one-shot HSE06 on r2SCAN+rVV10 orbitals and geometries gives an unsupported ultrathin film of rutile-phase TiO₂ (P42/mnm) consisting of 4 cation planes parallel to (110) (uncapped, biaxial strain: -2%) (remark: not checked against measurements; these methods wrongly put other TiO2 phases below rutile) an energy relative to the bulk rutile (P42/mnm) phase without strain of 150.5 meV per cation and an energy of the equally strained crystal that it was cut from relative to the bulk rutile (P42/mnm) phase without strain of 42.2 meV per cation.